Simulation summary

crystal & symmetry & system & functional & remark & result \\
\hline
non-crystalline In–Ga–Zn oxide with [In]:[Ga]:[Zn] = 1:1:4 & - & In atom (bonded to 6 O; 3.21 Å from the defect) at interstitial H (charge +1; as a hydroxyl; nearest metals In at 2.5 Å, Zn at 2.5 Å, Zn at 2.5 Å, Zn at 2.7 Å and In at 2.8 Å) & HSE06 on r²SCAN geometries & such values missed their lab check, which had only other elements; a learned potential made the glass; includes a lasting rearrangement of the glass & indium-115 quadrupolar coupling C_Q 156 MHz \\
non-crystalline HfO2 with 6.7 surface OH groups per square nanometer & - & tetrakis(dimethylamido)hafnium adsorbed, 1.19 nm² surface unit cell & optB88-vdW//r²SCAN+rVV10 & not checked against measurements; includes a rearrangement of the surface; one patch of a glass that a learned potential made & E_ads of the molecule (negative = bound) -2.04 eV \\
beta-gallium oxide & - & (Ga_i–Al_Ga) defect complex, charge +1, on the Ga site with 4 O at 1.84 to 1.87 Å, atom: Ga with 4 O at 1.95 to 2.05 Å, 1 Ga at 2.26 Å and 1 Al at 2.60 Å, part of the defect & PBEsol ΔSCF on r²SCAN geometries & such values missed their lab check, which had only other elements & ΔE_B(Ga 2p) relative to the perfect-crystal Ga site average -0.21 eV \\
N_O in amorphous In-Ga oxide (In:Ga = 3:1) & - & - & HISS & a learned potential made the glass; not checked against measurements, and a related check on crystals missed; a single hole may be bound too weakly & standard deviation over sites of the effective correlation energy U 0.67 eV \\
ordered Ga0.125Al0.875N & Cm & W_i, alloy with an ordered atomic arrangement & HSE06 hybrid DFT & a lower state may be missing; spin-orbit coupling matters here, and is left out; less sure for a partly filled d or f shell; a charge may not be stable; an unsure finite-size correction; the host's gap may be too narrow; this method missed its lab check & (+5/+4) CTL above the VBM 0.19 eV; (+5/+4) CTL below the CBM 5.03 eV \\
bare W(110) & - & reaction [C6H13S]* + HfCp(NMe2)3 → NMe2* + [C6H13S]Hf(C5H5)(NMe2)2 (HfCp(NMe2)3 = (cyclopentadienyl)tris(dimethylamido)hafnium) at a full inhibitor layer of hexanethiol (bound by HexSH → C6H13S* + ½ H2; 6.1 per nm²), 1.48 nm² cell, gas at 10 Pa & transition-state theory on r²SCAN+rVV10 & not checked against measurements; from a constrained structure, not a true saddle; the final products' energy is unknown; with estimated vibrations & log10 of the net rate per site in s⁻¹ at 150 °C, ignoring competing reactions -168.1; log10 of the net rate per site in s⁻¹ at 250 °C, ignoring competing reactions -137.4; log10 of the net rate per site in s⁻¹ at 350 °C, ignoring competing reactions -116.4 \\
reduced-density amorphous InGaZnO4 (ρ = 4.75 g cm⁻³) & - & H atom (neighbours In at 2.30 Å (which has 5 O); nearest O at 2.24 and 2.29 Å) with the most spin in its sphere at interstitial H (charge 0; as H on metal; nearest metals In at 2.3 Å, In at 2.5 Å, In at 2.6 Å, Ga at 2.7 Å and In at 2.8 Å) & LAK on r²SCAN geometries & a learned potential made the glass; the structure isn't a minimum in HSE06; this form is never the stable one in HSE06 & s-channel spin population in the atom's projector augmented-wave sphere 0.302 electrons \\
gas-phase dissociation SiH3(vinyl) → SiH2(vinyl) + H & - & - & CCSD(T)//ωB97X-D3(BJ) & not checked against measurements & bond dissociation energy D_0 3.84 eV \\